Simulation summary

ordered Cs0.5Rb0.5InCl4 (space group I-4) was studied in r2SCAN+rVV10 shifted to the HSE06 gap, where its n∞ equals 1.65, its electronic contribution to the dielectric constant equals 2.73, its refractive index at a wavelength of 589 nm equals 1.68, its long-wavelength refractive-index anisotropy equals 0.008, its Δn at 589 nm equals 0.008 and its Abbe number equals 39. Within r2SCAN+U shifted to the HSE06 gap, MgTi11O20 (space group Pm) is found to have a n∞ of 2.40, an electronic contribution to the dielectric constant of 5.74, a refractive index at a wavelength of 589 nm of 1.98, a long-wavelength refractive-index anisotropy of 0.154, a Δn at 589 nm of 0.405 and a photon energy at which the direct absorption coefficient reaches 1 μm⁻¹ of 1.39 eV.